SrSn$_4$(PO$_4$)$_6$ [R-3, no. 148] was studied in r2SCAN, where its mean phonon frequency (Sr) equals 106 cm-1, its mean phonon frequency (Sn) equals 215 cm-1, its mean phonon frequency (P) equals 657 cm-1 and its mean phonon frequency (O) equals 519 cm-1. Within r2SCAN+rVV10, AsS2 [C2] is found to have a mean phonon frequency (As) of 162 cm-1 and a mean phonon frequency (S) of 237 cm-1. MgAlO(PO$_4$) [P2$_1$/c, no. 14] was studied in r2SCAN, where its mean phonon frequency (Mg) equals 317 cm-1, its mean phonon frequency (Al) equals 490 cm-1, its mean phonon frequency (P) equals 660 cm-1 and its mean phonon frequency (O) equals 531 cm-1. Cs$_2$Cu$_3$TiF$_{12}$ [P2$_1$/c, no. 14] was studied in r2SCAN, where its mean phonon frequency (Cs) equals 50 cm-1, its mean phonon frequency (Cu) equals 215 cm-1, its mean phonon frequency (Ti) equals 360 cm-1 and its mean phonon frequency (F) equals 281 cm-1. Sr$_4$GaTaO$_8$ [Cmmm, no. 65] was studied in r2SCAN, where its mean phonon frequency (Sr) equals 137 cm-1, its mean phonon frequency (Ga) equals 240 cm-1, its mean phonon frequency (Ta) equals 192 cm-1 and its mean phonon frequency (O) equals 390 cm-1. Within r2SCAN+U, BaSrLaWO$_6$ [P-1, no. 2] is found to have a mean phonon frequency (Ba) of 101 cm-1, a mean phonon frequency (Sr) of 111 cm-1, a mean phonon frequency (La) of 146 cm-1, a mean phonon frequency (W) of 178 cm-1 and a mean phonon frequency (O) of 359 cm-1. CaZn2Al2 [I4/mmm] was studied in r2SCAN, where its mean phonon frequency (Ca) equals 159 cm-1, its mean phonon frequency (Zn) equals 145 cm-1 and its mean phonon frequency (Al) equals 232 cm-1. Within r2SCAN, ZrCu$_2$Zn [Fm-3m, no. 225] is found to have a mean phonon frequency (Zr) of 171 cm-1, a mean phonon frequency (Cu) of 138 cm-1 and a mean phonon frequency (Zn) of 146 cm-1. Within r2SCAN+U, CuNiInF$_6$ [P-31c, no. 163] is found to have a mean phonon frequency of 242 cm-1, a Debye temperature of the mean phonon frequency of 465 K, a widest phonon gap of 26 cm-1, a zero point energy of 45.0 meV/atom and an isochoric specific heat at 298 K of 0.559 J/(g K). SrTe$_2$F$_{10}$ [C2/c, no. 15] was studied in r2SCAN+rVV10, where its mean phonon frequency (Sr) equals 110 cm-1, its mean phonon frequency (Te) equals 193 cm-1 and its mean phonon frequency (F) equals 292 cm-1. Within r2SCAN, Cu$_2$AlBSe$_4$ [I-4, no. 82] is found to have a mean phonon frequency (Cu) of 122 cm-1, a mean phonon frequency (Al) of 313 cm-1, a mean phonon frequency (B) of 520 cm-1 and a mean phonon frequency (Se) of 175 cm-1. Within r2SCAN, Sr$_3$O$_2$(SO$_4$) [Cmc2$_1$, no. 36] is found to have a mean phonon frequency (Sr) of 140 cm-1, a mean phonon frequency (S) of 664 cm-1 and a mean phonon frequency (O) of 439 cm-1. Within r2SCAN, AgCd2GaO4 [I-42m] is found to have a mean phonon frequency of 276 cm-1, a Debye temperature of the mean phonon frequency of 530 K, a widest phonon gap of 77 cm-1, a zero point energy of 51.4 meV/atom and an isochoric specific heat at 298 K of 0.354 J/(g K). SrLaCoO$_4$ [Cmcm, no. 63] was studied in r2SCAN+U, where its mean phonon frequency (Sr) equals 160 cm-1, its mean phonon frequency (La) equals 140 cm-1, its mean phonon frequency (Co) equals 320 cm-1 and its mean phonon frequency (O) equals 381 cm-1. Within r2SCAN+U, Cu$_2$Mn$_3$O$_8$ [C2/m, no. 12] is found to have a mean phonon frequency (Cu) of 194 cm-1, a mean phonon frequency (Mn) of 340 cm-1 and a mean phonon frequency (O) of 480 cm-1. Ba2CuO4 [I4/mmm] was studied in r2SCAN, where its mean phonon frequency equals 248 cm-1, its Debye temperature of the mean phonon frequency equals 475 K, its widest phonon gap equals 0 cm-1, its zero point energy equals 46.1 meV/atom and its isochoric specific heat at 298 K equals 0.379 J/(g K). Within r2SCAN, A15 Nb$_3$Bi is found to have a mean phonon frequency (Nb) of 170 cm-1 and a mean phonon frequency (Bi) of 116 cm-1. Within r2SCAN+rVV10, ordered InSb$_{0.125}$As$_{0.875}$ [F-43m, no. 216] is found to have a mean phonon frequency (In) of 119 cm-1, a mean phonon frequency (Sb) of 134 cm-1 and a mean phonon frequency (As) of 170 cm-1. HfNBr [Pmmn] was studied in r2SCAN+rVV10, where its mean phonon frequency (Hf) equals 154 cm-1, its mean phonon frequency (N) equals 565 cm-1 and its mean phonon frequency (Br) equals 116 cm-1. Within r2SCAN+U, CaV2O5 [Pmmn] is found to have a mean phonon frequency (Ca) of 206 cm-1, a mean phonon frequency (V) of 369 cm-1 and a mean phonon frequency (O) of 442 cm-1. Within r2SCAN, stannite-type copper iron tin selenide is found to have a mean phonon frequency (Cu) of 118 cm-1, a mean phonon frequency (Fe) of 172 cm-1, a mean phonon frequency (Sn) of 134 cm-1 and a mean phonon frequency (Se) of 152 cm-1. Y2(CN2)3 [R-3c] was studied in r2SCAN, where its mean phonon frequency (Y) equals 176 cm-1, its mean phonon frequency (C) equals 863 cm-1 and its mean phonon frequency (N) equals 574 cm-1. Zr$_9$Mo$_4$O$_3$ [P6$_3$/mmc, no. 194] was studied in r2SCAN, where its mean phonon frequency (Zr) equals 169 cm-1, its mean phonon frequency (Mo) equals 176 cm-1 and its mean phonon frequency (O) equals 392 cm-1. Within r2SCAN, hexagonal manganese monoarsenide is found to have a mean phonon frequency (Mn) of 173 cm-1 and a mean phonon frequency (As) of 150 cm-1.